Calculated properties

formula; symmetry; method; average volume per atom [Å3/atom]
Y2O(CN2)2; C2/c, monoclinic; r2SCAN; 11.8
Rb2LiPbBr5; Cmc21; r2SCAN+rVV10; 33.2
NbRuGa; P63/mmc, hexagonal; r2SCAN; 15.1
LaPt3As; I4mm; r2SCAN; 19.3
LaNiAuAl2; P4/nmm, tetragonal; r2SCAN; 19.3
Mg5AgIn2Ga2; P4/mbm, tetragonal; r2SCAN; 21.4
RbRaBi; P63/mmc, hexagonal; r2SCAN+rVV10; 44.1
Ba2PdAg3In4; P-4m2, tetragonal; r2SCAN; 26.5
LiHg2IO6; R-3, rhombohedral; r2SCAN; 12.1
FeHgAsO; P4/nmm, tetragonal; r2SCAN; 19.3
YNi2Al2; I4/mmm, tetragonal; r2SCAN; 16.2
CaAg2F4; Cmmm, orthorhombic; r2SCAN; 17.1